{"formula": "low-density amorphous structure of InGaZnO4 at 5.24 grams per cubic centimetre", "case": "Zn atom (bonded to 4 O; 2.61 Å from the defect) at an O vacancy (charge 0; the missing O was bonded to 1 In, 1 Ga and 1 Zn; nearest metals Zn at 1.6 Å, Ga at 1.8 Å, In at 2.5 Å, Zn at 2.6 Å and In at 3.1 Å)", "xc": "LAK on r²SCAN geometries", "remark": "such values missed their lab check; a learned potential made the glass", "C_Q (e²qQ/h) of ⁶⁷Zn [MHz]": 9.2}